First-principles data

cubic MgHfF$_{6}$ (Fm-3m) | PBEsol | Hill-averaged Poisson ratio 0.291 | isotropic aggregate V$_{P}$ 5.571 km s⁻¹ | polycrystalline transverse sound velocity 3.025 km s⁻¹ | Debye characteristic temperature from elastic data 400.8 K
cubic LaAlCl$_{6}$ (Fm-3m) | PBEsol+SOC | Hill-averaged Poisson ratio 0.326 | isotropic aggregate V$_{P}$ 5.114 km s⁻¹ | polycrystalline transverse sound velocity 2.600 km s⁻¹ | Debye characteristic temperature from elastic data 272.2 K
monoclinic Zr$_{4}$Cu$_{3}$PdAl$_{4}$ (P2/m) | PBEsol | Hill-averaged Poisson ratio 0.269 | isotropic aggregate V$_{P}$ 5.915 km s⁻¹ | polycrystalline transverse sound velocity 3.324 km s⁻¹ | Debye characteristic temperature from elastic data 436.1 K
orthorhombic AgCuGa$_{2}$ (Pmm2) | PBEsol | Hill-averaged Poisson ratio 0.412 | isotropic aggregate V$_{P}$ 3.816 km s⁻¹ | polycrystalline transverse sound velocity 1.479 km s⁻¹ | Debye characteristic temperature from elastic data 202.2 K